crystal & symmetry & system & functional & remark & formation energy with Fermi level in mid gap [eV] \\
\hline
Ta2O3(TeO3)2 & P21/c & V on Ta's site, site 4e at 0.37 0.0 0.6, in the growth that favours it most & r2SCAN with HSE06 band edges & - & 0.67 \\
Al5C3N & #194 & carbon on the nitrogen site, in the growth environment that most promotes this defect & r2SCAN with HSE06 band edges & further charges may be stable & 0.69 \\
Ba2LaNbO6 & C2/m & F on O's site, site 4i at 0.27 0 0.2, in the growth that favours it most & r2SCAN with HSE06 band edges & further charges may be stable & -1.03 \\
InAl3P4 & P-43m & Ni on In's site, in the growth that favours it most & r2SCAN with HSE06 band edges & - & 1.85 \\
Y2SiO5 & #14 & iron atom occupying an yttrium lattice site, 4e (0.03, 0.13, 0.23), under optimal growth conditions for forming this defect & r2SCAN with HSE06 band edges & - & 0.97 \\
Ti4BaO9 & #59 & manganese atom occupying a titanium lattice site, 4e (0.25, 0.63, 0.25), under optimal growth conditions for forming this defect & r2SCAN with HSE06 band edges & further charges may be stable & 0.32 \\
Sn2ZnO5 & #63 & chlorine atom occupying an oxygen lattice site, Wyckoff position 4c at (0, 0.78, 0.25), growth conditions giving the defect its lowest formation energy & r2SCAN with HSE06 band edges & - & 0.00 \\
GaInZnO4 & #160 & lead atom occupying a zinc lattice site, in the growth environment that most promotes this defect & r2SCAN with HSE06 band edges & further charges may be stable & 0.47 \\
ZrBaO3 & #140 & aluminum atom occupying a zirconium lattice site, in the growth environment that most promotes this defect & r2SCAN with HSE06 band edges & - & 0.42 \\
SnTi2O6 & #162 & aluminum atom occupying a titanium lattice site, in the growth environment that most promotes this defect & r2SCAN with HSE06 band edges & further charges may be stable & 0.79 \\
SrGeTeO6 & #149 & antimony atom occupying a germanium lattice site, in the growth environment that most promotes this defect & r2SCAN with HSE06 band edges & further charges may be stable & -0.26 \\
Nb3CuO8 & #14 & fluorine atom occupying an oxygen lattice site, 4e (0.15, 0.07, 0.45), under optimal growth conditions for forming this defect & r2SCAN with HSE06 band edges & further charges may be stable & 1.09 \\
Hf2MgO5 & #63 & nitrogen atom occupying an oxygen lattice site, 8f site at (0, 0.31, 0.07), most favorable growth conditions for the defect & r2SCAN with HSE06 band edges & - & 1.31 \\
VZn2N3 & #36 & silicon atom occupying a vanadium lattice site, in equilibrium with the host's decomposition products & r2SCAN with HSE06 band edges & - & 1.17 \\
ZrNBr & R-3m & Nb on Zr's site, in the growth that favours it most & r2SCAN+rVV10 with HSE06 band edges & further charges may be stable & -0.25 \\
Zn2As2O7 & #15 & europium atom occupying a zinc lattice site, 8f site at (0.16, 0.32, 0.17), most favorable growth conditions for the defect & r2SCAN with HSE06 band edges & - & 0.77 \\
Mg2Ge3O8 & #12 & iron atom occupying a magnesium lattice site, in the growth environment that most promotes this defect & r2SCAN with HSE06 band edges & - & -0.35 \\
rhombohedral GaLaO3 & #167 & magnesium atom occupying a gallium lattice site, in the growth environment that most promotes this defect & r2SCAN with HSE06 band edges & - & -0.56 \\
BaGeTeO6 & #149 & tellurium on the germanium site, in the growth environment that most promotes this defect & r2SCAN with HSE06 band edges & further charges may be stable & 0.42 \\
orthorhombic W3Sc2O12 & - & scandium on the tungsten site, 8d (0.14, 0.4, 0.38), at the defect's most favourable chemical potentials & r2SCAN with HSE06 band edges & further charges may be stable & 5.97 \\
low-BaSi2O5 & - & lanthanum atom occupying a barium lattice site, in the growth environment that most promotes this defect & r2SCAN with HSE06 band edges & further charges may be stable & -0.53 \\
GaCdON & #29 & sulfur atom occupying a nitrogen lattice site, in equilibrium with the host's decomposition products & r2SCAN with HSE06 band edges & further charges may be stable & 0.42 \\
BaSc2Si3O10 & P21/m & Ba on Sc's site, in the growth that favours it most & r2SCAN with HSE06 band edges & further charges may be stable & 1.10 \\
ilmenite-type ZnSnO3 & R-3 & Sb on Sn's site, in the growth that favours it most & r2SCAN with HSE06 band edges & - & -1.37 \\